Computed values

collision-limit rate theory on ωB97M-V//ωB97X-D3(BJ) run on the gas-phase protolysis GaF3 + CH3OH → Ga(CH3O)F2 + HF (remark: this method missed its lab check on rates; no saddle was found, and the real rate may be far lower; the pair may be trapped as a complex) finished: log10 of an upper bound on the reaction probability per collision (100 °C, high-pressure limit) = -2.8, log10 of an upper bound on the reaction probability per collision (200 °C, high-pressure limit) = -2.3, log10 of an upper bound on the reaction probability per collision (300 °C, high-pressure limit) = -2.0, log10 of an upper bound on the reaction probability per collision (400 °C, high-pressure limit) = -1.7
r²SCAN run on Mn at the Rh/TaN coincidence phase boundary, (111) plane of Rh against the N-terminated (0001) plane of WC-type TaN, most stable site, one solute atom per 1.00 nm², matched at 16:13 surface cells, rotated by 13.9°, TaN strained by 1.5% and 1.5% (remark: an idealized interface, with no sites tried inside the TaN) finished: shortest Mn-N distance from the solute = 2.12 Å, shortest Mn-Rh distance from the solute = 2.62 Å, Bader charge of the Mn solute = 1.07 e, Hirshfeld magnetic moment of the Mn solute = 3.86 μB, Voronoi volume of the Mn solute = 12.9 Å³
RPBE run on interstitial O at the Σ9 (221)[1-10] STGB in NiAl (CsCl type), one solute atom per 0.74 nm² (remark: not checked against measurements; the cut leaves faces that lie above the crystal's plain ones) finished: Rice-Wang change in the work of separation per solute atom (negative if embrittling) (solute at its most stable site on either fracture surface) = -1.16 eV
BEEF-vdW on rev-vdW-DF2 geometries run on bare Al(111), ordered monolayer of the amine C8H19N (R-NH2 → RNH2*, R = octyl), 3.63 molecules per nm², 1 per cell (remark: not checked against measurements) finished: work function of the uncoated surface = 4.29 eV
RPBE-D3//r2SCAN+rVV10 run on O2 adsorbed on bare tetragonal SrTiO3(001), SrO-ended, coverage 0.83 per nm², intact (remark: not checked against measurements; the real surface's reconstruction is left out) finished: adsorption energy (negative if bound) = -0.18 eV
PBEsol ΔSCF on r2SCAN+rVV10 geometries run on bare GaAs(110), surface Ga atom (bonded to 3 As, and to O of the adsorbate; 0.5 Å below the adsorbate-free surface's top heavy atom; one of 2 alike) beside intact adsorbed O2, coverage 0.74 per nm² (remark: its lab check passed, but had no case like this; a bond of the surface opens) finished: core-level Ga 2p3/2 binding-energy shift (relative to the substrate's own line) = 0.25 eV
LAK on r2SCAN geometries run on Hf-substituted R3m InGaZnO4 (In-site fraction 4%, dopant density 4.9×10²⁰ cm⁻³), crystal with Ga and Zn in separate layers, periodic array of neutral dopants, at the undoped r2SCAN lattice, site symmetry 3m, no spin-orbit coupling (remark: not checked against measurements; another form is close in energy, and other methods may prefer it) finished: Fermi level above the conduction band edge = 0.750 eV
PBEsol on HSE06 geometries run on 4H-carborundum (P63mc), interstitial carbon paired with substitutional vanadium on the silicon site, 4H polytype, charge 0, spin 1/2, on the quasi-cubic site of Si, about Cs symmetry, nucleus: V with 5 C at 1.87 to 2.04 Å, part of the defect and with the most spin (remark: transition-metal guests' couplings missed their lab check; the orbital term is left out, and may be large) finished: isotropic ⁵¹V hyperfine coupling a = -48.9 MHz, axial ⁵¹V hyperfine coupling b (A∥ = a + 2b) = -43.1 MHz
PBEsol run on pentatungsten trisilicide (I4/mcm), W5Si3-type structure, in tension along [110], other stresses relaxed (remark: not checked against measurements; in r2SCAN an instability sets in before the peak) finished: engineering tensile strain at the peak stress = 15 %
harmonic transition-state theory on RPBE//rev-vdW-DF2 run on the reaction Ru(C2H5)Cp(CO)2* → Ru(C2H4)Cp(CO)2* + H* on Ru(10-15) precovered with 1.8 (Cp) per nm², 1.69 nm² cell (remark: the barrier may be far too high, as the path may not begin at the reactant's lowest pose; may be too fast, as any rise to the separated fragments isn't counted) finished: log10 of the forward rate constant in s⁻¹ (200 °C) = -0.6, log10 of the forward rate constant in s⁻¹ (300 °C) = 1.7, log10 of the forward rate constant in s⁻¹ (400 °C) = 3.3, log10 of the reaction probability per collision from the gas (300 °C, if the layer doesn't block it) = -12.8
r2SCAN-D4/SMD//B3LYP-D4 run on cleavage of the Si–Cl bond in the Si(SiH3)3–Cl cluster model of halogen-etched silicon by HF2⁻ in aqueous solution, 6 further explicit waters, etchant at 1 mol/L, associative path (remark: this method missed its lab check; rough, as its top isn't a saddle) finished: Gibbs energy barrier at 25 °C (largest rise from the reactants or any minimum reached first) = 38.2 kJ/mol, log10 of the Eyring rate per bond in s⁻¹ (25 °C, 1 mol/L of etchant) = 6.1
HSE06+D3(BJ) run on O dangling bond with a single Al back neighbor near the interface of an amorphous Al2O3 film on monolayer MoS2, 0.3 Å into the amorphous Al2O3 from interface 2 (remark: one site in one model; a metastable level; includes a wider rearrangement of the stack; the carrier is trapped on other atoms nearby; not converged with the cell's size; this method missed its lab check; includes rebonding) finished: mass-weighted displacement ΔQ between the charge states (+1/0) = 3.8 amu^½ Å
r2SCAN on HSE06 geometries run on rutile (titania), substitutional fluorine on the oxygen site paired with substitutional aluminum on the titanium site, charge -1, spin 1/2, about C1 symmetry, nucleus: Ti with 6 O at 1.98 to 2.04 Å, with the most spin (remark: hardly checked against measurements for such a metal; the orbital term is left out, and may be large; in a test radical the isotropic part was over 25% off the all-electron value) finished: axial ⁴⁷Ti hyperfine coupling b (A∥ = a + 2b) = 8.39 MHz
r2SCAN+rVV10 run on (0001)-cut slab of B4 (wurtzite, P63mc) AlN with 7 cationic layers and vacuum on both sides, 2×2 cell, with 3 × (OH⁻ added on the positive face and H⁺ added on the negative face), doped with 1 Ga for Al per 33 Å² cell, dopants in the middle layers (remark: not checked against measurements) finished: solution energy (taking up wurtzite GaN and giving off wurtzite AlN) = 0.026 eV per Ga
optB88-vdW on rev-vdW-DF2 geometries run on bare Ag(111), ordered monolayer of the phosphonic acid C6H7O3P (R-PO(OH)2 → RPO3H* + ½ H2, R = phenyl), 3.97 molecules per nm², 2 per cell (remark: not checked against measurements) finished: reaction energy per molecule (from the uncoated surface and the gas, negative if favourable) = -1.70 eV
r²SCAN run on amorphous indium gallium zinc oxide with an atomic ratio of In:Ga:Zn = 4:1:1, O atom (bonded to 3 In and 1 Ga; 3.85 Å from the defect) at an O vacancy holding two H (charge +2; as one H on metal and a hydroxyl; the missing O was bonded to 3 In; nearest metals In at 2.1 Å, In at 2.1 Å, In at 2.2 Å, In at 3.0 Å and In at 3.5 Å) (remark: such values missed their lab check; a learned potential made the glass; the structure isn't a minimum in HSE06) finished: quadrupole coupling C_Q of ¹⁷O = -2.05 MHz, field-gradient asymmetry η = 0.58